{"formula": "HgZnAsI", "sg": "P3m1", "case": "using the CdZnAsI cell parameters", "xc": "PBE+D3(BJ)", "mean NN distance [Å]": 2.610, "average Hg-site bond length (first coordination sphere) [Å]": 2.529}
{"formula": "YB2", "sg": "P6/mmm", "case": "using the ScB2 cell parameters", "xc": "r²SCAN", "mean NN distance [Å]": 2.056, "mean distance d_avg of the 12 nearest atoms from the Y site [Å]": 2.534}
{"formula": "WSeO6", "sg": "P4mm", "case": "using the WMoO6 cell parameters", "xc": "LDA", "mean NN distance [Å]": 1.781, "mean distance d_avg of the 5 nearest atoms from the Se site [Å]": 1.803}
{"formula": "AlSe", "case": "isolated sheet", "xc": "r²SCAN", "mean NN distance [Å]": 2.449, "thickness between the outermost atoms [Å]": 4.857, "a [Å]": 3.755, "mean distance d_avg of the 4 nearest atoms from the Al site [Å]": 2.481}
{"formula": "GaAlNAs", "sg": "Pmm2", "case": "[001], [100] shear strain component = +1.8%", "xc": "GGA-PBE", "mean NN distance [Å]": 2.111, "shortest N nearest-neighbour distance [Å]": 1.970, "first-shell N bond distance (max.) [Å]": 2.116}
{"formula": "Sn3SiSe8", "sg": "C2/m", "case": "using the Ti3SiSe8 cell parameters", "xc": "GGA-PBEsol", "mean NN distance [Å]": 2.442, "mean distance d_avg of the 6 nearest atoms from the Sn site [Å]": 2.588}
{"formula": "rock-salt RbBr", "sg": "Fm-3m", "case": "+3% biaxial strain in the (110) plane, other dimensions held", "xc": "GGA-PBE", "mean NN distance [Å]": 3.562, "shortest Br nearest-neighbour distance [Å]": 3.562, "first-shell Br bond distance (max.) [Å]": 3.615}
{"formula": "luzonite AlGa3As4", "sg": "P-43m", "xc": "GGA-PBEsol", "mean NN distance [Å]": 2.460, "a [Å]": 5.689, "mean distance d_avg of the 4 nearest atoms from the Ga site [Å]": 2.465}
{"formula": "GeP", "case": "isolated sheet, biaxial strain ε∥ = -0.5%", "xc": "r²SCAN", "mean NN distance [Å]": 2.335, "thickness between the outermost atoms [Å]": 4.912, "shortest P nearest-neighbour distance [Å]": 2.329, "first-shell P bond distance (max.) [Å]": 2.367}
{"formula": "PbTiO2Se", "sg": "P4/mmm", "case": "using the PbTiO2S cell parameters", "xc": "r²SCAN", "mean NN distance [Å]": 2.237, "mean distance d_avg of the 2 nearest atoms from the Se site [Å]": 2.472}
{"formula": "Ru9Pt", "sg": "P-6m2", "case": "(10-10)-plane biaxial strain: -1.5%, cell clamped out of plane", "xc": "r²SCAN", "mean NN distance [Å]": 2.597, "shortest Ru nearest-neighbour distance [Å]": 2.566, "first-shell Ru bond distance (max.) [Å]": 2.731}
{"formula": "ZrNbBSi", "sg": "R3m", "case": "using the ZrNbCSi cell parameters", "xc": "GGA-PBE", "mean NN distance [Å]": 2.379, "mean distance d_avg of the 6 nearest atoms from the B site [Å]": 2.301}